Task: estimate the HSE06 result for the (0 1 0) facet of monoclinic Rb₂CdSbH (#11) (9.4-Å-thick slab).
Answer: electron affinity 1.58 eV

Q: What does SCAN give for the (11-20) facet of rhombohedral PbSnTe₂ (#166) (9.0-Å-thick slab)?
A: The electron affinity is 3.88 eV.

Task: estimate the HISS result for the (1 0 0) facet of orthorhombic In₃Al₂P₂As₃ (#44) (8.2-Å-thick slab).
Answer: electron affinity 3.80 eV

Q: What does LDA give for a neutral Se antisite on the S site in a sheet of ZnPSeS₂ (supercell size: 30 atoms)?
A: The electron affinity is 4.25 eV.

Task: estimate the PBEsol result for the (11-20) facet of trigonal YInSnBr₆ (#149) (14.8-Å-thick slab).
Answer: electron affinity 3.29 eV

Task: estimate the HSE06@PBE result for the (001) surface of SiGe (C2/m) (13.4 Å film, hydrogen-capped) (remark: doubtful: the cell's symmetry or starting geometry may have kept it from a lower structure).
Answer: electron affinity 3.35 eV

Q: What does r2SCAN give for the (0 0 1) facet of tetragonal YNbO₄ (#88) (8.2-Å-thick slab)?
A: The electron affinity is 3.38 eV.

Task: estimate the r2SCAN result for the (11-20) facet of rhombohedral Cs₄ZnAs₂ (#166) (15.4-Å-thick slab).
Answer: electron affinity 1.61 eV

Q: What does r2SCAN+D3(BJ)-ATM give for the (11-20) surface of CaZnOS (P63mc) (9.3 Å film)?
A: The electron affinity is 2.08 eV.

Q: What does PBEsol give for the (0 0 1) facet of orthorhombic KLiCu₂Cl₄ (#23) (16.0-Å-thick slab)?
A: The electron affinity is 3.04 eV.

Task: estimate the mTASK result for the (0 1 0) facet of monoclinic Cd₃Se₂Te (#9) (7.6-Å-thick slab).
Answer: electron affinity 3.05 eV

Task: estimate the LDA result for the (0 1 0) facet of orthorhombic CaAs₂ (#62) (7.6-Å-thick slab).
Answer: electron affinity 3.40 eV

Q: What does PBEsol give for the (1 1 0) facet of rutile TiO₂ (#136) (9.8-Å-thick slab)?
A: The electron affinity is 6.00 eV.
Experimentally, TiO2 (rutile, P42/mnm) has an electron affinity of 3.9 eV (approximate).

Q: What does HSE06@PBE give for the (11-20) facet of rhombohedral KO₃Br (#160) (5.9-Å-thick slab)?
A: The electron affinity is 1.64 eV.

Q: What does LDA give for the (1 0 0) facet of orthorhombic Ag₂SiS₃ (#36) (5.7-Å-thick slab)?
A: The electron affinity is 4.06 eV.

Q: What does HSE12s give for a thin film exposing the (100) face of Rb₂PBr₅ (roughly 12 angstroms thick, using the ordered phase's crystallographic axes, outermost bromine atoms replaced by chlorine)?
A: The electron affinity is 3.01 eV.

Q: What does HSE06 give for the (010) surface of InAl2P3 (Cc) (17.8 Å film)?
A: The electron affinity is 4.04 eV.

Q: What does HSE06 give for the (1 0 1) facet of tetragonal Cs₂TeI₄ (#139) (19.3-Å-thick slab)?
A: The electron affinity is 2.99 eV.

Task: estimate the PBEsol result for the (11-20) facet of trigonal CsKCd₂Sb₂ (#164) (9.6-Å-thick slab).
Answer: electron affinity 2.87 eV

Q: What does HSE06 give for the (0 0 1) facet of tetragonal RbO₄I (#88) (9.7-Å-thick slab)?
A: The electron affinity is 4.16 eV.

Task: estimate the LDA result for the (001) surface of Sr3Si2As4 (C2/c) (12.4 Å film).
Answer: electron affinity 3.14 eV

Q: What does HSE06+D3(BJ) give for a 2D sheet of monoclinic Hf₃PtS₈ (#10) (layer count 1)?
A: The electron affinity is 4.78 eV.

Task: estimate the PBEsol result for the (11-20) facet of trigonal CdHgS₂ (#156) (8.3-Å-thick slab).
Answer: electron affinity 4.49 eV

Task: estimate the PBEsol result for the (11-20) facet of trigonal BaRu₂O₆ (#162) (5.3-Å-thick slab).
Answer: electron affinity 4.69 eV

Q: What does HSE06 give for a sheet of CoC4N2H4Cl2 (Cmmm) (3 layers)?
A: The electron affinity is 3.71 eV.

Task: estimate the HSE06 result for the (1 1 0) facet of α-PbO2-type SnO₂ (11.0-Å-thick slab).
Answer: electron affinity 5.43 eV
When SnO2 (P42/mnm) is measured, the electron affinity is 5 eV.

Task: estimate the HSE12 result for the (1 1 0) facet of monoclinic Co₂P₂O₇ (#12) (15.0-Å-thick slab).
Answer: electron affinity 2.70 eV

Task: estimate the HISS result for the (1 0 0) facet of tetragonal AgHg₂AlS₄ (#121) (8.6-Å-thick slab).
Answer: electron affinity 4.40 eV

Q: What does rVV10 give for a 2D sheet of orthorhombic BaSeS (#63) (layer count 1)?
A: The electron affinity is 3.43 eV.

Q: What does HSE06 give for the (0 1 0) facet of R-Nb₂O₅ (3.8-Å-thick slab)?
A: The electron affinity is 3.46 eV.
Measurements on Nb2O5 (phase not stated) find an electron affinity of 4.33 eV.

Q: What does r2SCAN+D4 give for the (11-20) facet of rhombohedral MgAgCl₃ (#148) (6.5-Å-thick slab)?
A: The electron affinity is 3.55 eV.

Task: estimate the vdW-DF-cx result for a sheet of HfSnS4 (Pmc21) (3 layers).
Answer: electron affinity 6.20 eV